Simulation summary

Task: estimate the DFT-PBE result for wurtzite aluminum nitride (P6$_3$mc, no. 186) (under uniaxial strain of +1% in the [11-20] direction).
Answer: lattice parameter a 3.130 angstrom, unit-cell parameter c 5.007 angstrom, ρ 3.185 g/cm³, mean nearest-neighbour (NN) spacing 1.903 angstrom, shortest Al–neighbor distance in the first coordination shell 1.903 angstrom and longest Al–X distance (X = first-shell neighbor) 1.915 angstrom
Measurements on unstrained AlN (point group 6mm, P63mc) find a density of 3.26 g/cm³. Measurements on unstrained AlN (wurtzite, P63mc) find a = 3.11, c = 4.98 Å (300 K).

Task: estimate the DFT-PBEsol result for trigonal MgZn$_3$O$_4$ (P3m1, no. 156).
Answer: lattice parameter a 3.250 angstrom, unit-cell parameter c 20.75 angstrom, ρ 4.977 g/cm³, mean nearest-neighbour (NN) spacing 1.973 angstrom, shortest O–neighbor distance in the first coordination shell 1.960 angstrom and longest O–X distance (X = first-shell neighbor) 1.987 angstrom

Task: estimate the DFT-PBEsol result for cubic tin (Fd-3m, no. 227) (at a pressure of 8 GPa).
Answer: lattice parameter a 6.233 angstrom, ρ 6.513 g/cm³ and mean nearest-neighbour (NN) spacing 2.699 angstrom
Measurements on Sn (α, Fd-3m) at ambient pressure find a = 6.46 Å and a density of 5769 kg/m³ (293 K).

Q: What does DFT-PBEsol give for pyrite-type magnesium fluoride?
A: The lattice parameter a is 4.940 angstrom, the ρ is 3.432 g/cm³, the mean nearest-neighbour (NN) spacing is 2.018 angstrom, the shortest Mg–neighbor distance in the first coordination shell is 2.018 angstrom and the longest Mg–X distance (X = first-shell neighbor) is 2.018 angstrom.
As measured, MgF2 (sellaite, P42/mnm) has a density of 3.15 g/cm³ (specific gravity).

Q: What does DFT-PBE give for rhombohedral AuCuF$_2$ (R3m, no. 160) (at a pressure of 1.5 GPa)?
A: The lattice parameter a is 2.891 angstrom, the unit-cell parameter c is 22.75 angstrom, the ρ is 9.032 g/cm³, the mean nearest-neighbour (NN) spacing is 2.056 angstrom and the average distance from the F site to the atoms in its nearest-neighbour shell is 2.123 angstrom.

Q: What does DFT-PBEsol give for orthorhombic TiW$_4$ (Fmmm, no. 69) ((001) in-plane biaxial strain of +1.6%)?
A: The lattice parameter a is 3.196 angstrom, the b lattice parameter is 4.550 angstrom, the unit-cell parameter c is 21.98 angstrom, the ρ is 16.28 g/cm³, the mean nearest-neighbour (NN) spacing is 2.713 angstrom and the shortest W–neighbor distance in the first coordination shell is 2.709 angstrom.

Q: What does DFT-PBEsol give for orthorhombic TiMoCo$_2$Si$_2$ (Pmc2$_1$, no. 26)?
A: The lattice parameter a is 3.598 angstrom, the b lattice parameter is 6.876 angstrom, the unit-cell parameter c is 6.036 angstrom, the ρ is 7.070 g/cm³, the mean nearest-neighbour (NN) spacing is 2.350 angstrom and the shortest Mo–neighbor distance in the first coordination shell is 2.532 angstrom.

Q: What does rev-vdW-DF2 give for rhombohedral germanium monosulfide (R3m, no. 160) ((0001) in-plane biaxial strain of -2%)?
A: The lattice parameter a is 3.722 angstrom, the unit-cell parameter c is 10.10 angstrom, the ρ is 4.305 g/cm³, the mean nearest-neighbour (NN) spacing is 2.528 angstrom, the shortest Ge–neighbor distance in the first coordination shell is 2.528 angstrom and the longest Ge–X distance (X = first-shell neighbor) is 2.528 angstrom.
As measured, unstrained GeS (amorphous) has a density of 3.31 g/cm³ (red-brown form, specific gravity).